First-principles data

| Compound | Symmetry | Functional | Remark | Mixing enthalpy with respect to Pmmm Zr3GeO8 and Pmmm Ti3GeO8 [meV atom⁻¹] |
|---|---|---|---|---|
| Zr2TiGeO8 | Pmmm, #47 | optPBE-vdW | doubtful: the cell and its end members may not have kept one structure | 41.51 |